Compound & System & Functional & Average in-plane stress (tensile positive) [N/m] \\
\hline
HfSiTe & ultrathin sheet, biaxial in-plane strain ε = +2% & DFT (r2SCAN) & 4.021 \\